Simulation summary

CoTa4B (space group P4/mcc, #124)
functional: r²SCAN
volume-normalized absorption cross section of a small nanosphere in water (400–700 nm): 11 μm²/μm³
volume-normalized absorption cross section of a small nanosphere in water (700–1350 nm): 3.8 μm²/μm³

HfZr2NbN4 (space group P2/m)
functional: r²SCAN
interband part of Im ε(ω) at a photon energy of 0.5 eV: 75
interband part of Im ε(ω) at a photon energy of 0.75 eV: 59
interband part of Im ε(ω) at a photon energy of 1 eV: 42
interband part of Im ε(ω) at a photon energy of 1.25 eV: 19
interband part of Im ε(ω) at a photon energy of 1.5 eV: 11
interband part of Im ε(ω) at a photon energy of 2 eV: 4.8

Cs4IO5 (space group I4, #79)
functional: HSE
computed band gap: 1.57 eV

Np2CrS6 (space group P2_1/c, #14)
functional: r²SCAN
magnetic moment: 0.90 μ_B/atom